{"compound": "LaZrAs", "space_group": "P4/nmm", "method": "r2SCAN", "resistivity ρ at 300 K [uOhm cm]": 53}
{"compound": "MgHfIrZn", "space_group": "F-43m", "method": "PBEsol", "resistivity ρ at 300 K [uOhm cm]": 29}
{"compound": "Au₃Ag", "space_group": "Pmm2", "method": "r2SCAN", "resistivity ρ at 300 K [uOhm cm]": 4}
{"compound": "ZrIrRhNi", "space_group": "Pmmm", "method": "r2SCAN", "resistivity ρ at 300 K [uOhm cm]": 15}
{"compound": "Rh₃In₂S₂ shandite", "method": "PBEsol", "resistivity ρ at 300 K [uOhm cm]": 61}
{"compound": "TiZr3Nb2N6", "space_group": "P-6m2", "method": "r2SCAN", "resistivity ρ at 300 K [uOhm cm]": 55}
{"compound": "BaLaCu4", "space_group": "P6/mmm", "method": "r2SCAN", "resistivity ρ at 300 K [uOhm cm]": 36}
{"compound": "TiNbAl6", "space_group": "Cmmm", "method": "PBEsol", "resistivity ρ at 300 K [uOhm cm]": 15}
{"compound": "TaHfWMo", "space_group": "P4mm", "system": "on the lattice of TaNbWMo", "method": "PBEsol", "resistivity ρ at 300 K [uOhm cm]": 11}
{"compound": "YCu₂Ga₃", "space_group": "P6/mmm", "method": "PBEsol", "resistivity ρ at 300 K [uOhm cm]": 18}
{"compound": "PtNiCu₂Al₄", "space_group": "Pmmm", "method": "r2SCAN", "resistivity ρ at 300 K [uOhm cm]": 9}
{"compound": "ScNiSn", "space_group": "F4̄3m", "method": "PBEsol", "resistivity ρ at 300 K [uOhm cm]": 39}
{"compound": "Ba₂GaO₄", "space_group": "I4/mmm", "method": "PBEsol", "resistivity ρ at 300 K [uOhm cm]": 72}
{"compound": "Rh₃Al", "space_group": "P6₃/mmc", "method": "r2SCAN", "resistivity ρ at 300 K [uOhm cm]": 30}
{"compound": "IrLiIn₂", "space_group": "Fm3̄m", "method": "PBEsol", "resistivity ρ at 300 K [uOhm cm]": 9}
{"compound": "Ti3GaC2", "space_group": "P63/mmc", "method": "PBEsol", "resistivity ρ at 300 K [uOhm cm]": 17}
{"compound": "TaNbPt", "space_group": "Fmmm", "system": "constrained to the TaNbCo lattice", "method": "PBEsol", "resistivity ρ at 300 K [uOhm cm]": 46}
{"compound": "Co2NiSi6", "space_group": "P-3m1", "method": "r2SCAN", "resistivity ρ at 300 K [uOhm cm]": 8}
{"compound": "WV₃N₄", "space_group": "P3m1", "method": "PBEsol", "resistivity ρ at 300 K [uOhm cm]": 99}
{"compound": "YAgSi", "space_group": "P6₃mc", "system": "constrained to the YAgGe lattice", "method": "r2SCAN", "remark": "doubtful", "resistivity ρ at 300 K [uOhm cm]": 51}
{"compound": "Sc₆Sn₂C", "space_group": "P3̄m1", "system": "constrained to the Sc₆Sn₂O lattice", "method": "PBEsol", "resistivity ρ at 300 K [uOhm cm]": 69}
{"compound": "LaAgGa₂Al", "space_group": "I4̄m2", "method": "r2SCAN", "resistivity ρ at 300 K [uOhm cm]": 19}
{"compound": "RhCu3", "space_group": "I4/mmm", "method": "r2SCAN", "resistivity ρ at 300 K [uOhm cm]": 27}
{"compound": "MgYPdAg", "space_group": "R3m", "system": "on the lattice of MgLaPdAg", "method": "PBEsol", "resistivity ρ at 300 K [uOhm cm]": 18}
{"compound": "BaSrZnAg", "space_group": "F4̄3m", "method": "PBEsol", "resistivity ρ at 300 K [uOhm cm]": 32}
{"compound": "ScAlSi", "space_group": "I4₁md", "method": "r2SCAN", "remark": "doubtful", "resistivity ρ at 300 K [uOhm cm]": 36}
{"compound": "TaTi₅C₆", "space_group": "P3̄m1", "method": "PBEsol", "resistivity ρ at 300 K [uOhm cm]": 19}
{"compound": "Zr₆AgP₂", "space_group": "P6̄2m", "method": "r2SCAN", "resistivity ρ at 300 K [uOhm cm]": 83}
{"compound": "PtCu₅", "space_group": "P4/mmm", "method": "r2SCAN", "resistivity ρ at 300 K [uOhm cm]": 3}
{"compound": "Ti₅Zn", "space_group": "P4/mmm", "method": "PBEsol", "resistivity ρ at 300 K [uOhm cm]": 77}
{"compound": "ZrNi₂Si₂", "space_group": "I4/mmm", "method": "r2SCAN", "resistivity ρ at 300 K [uOhm cm]": 12}
{"compound": "PdSn₂", "space_group": "Fm3̄m", "method": "r2SCAN", "resistivity ρ at 300 K [uOhm cm]": 12}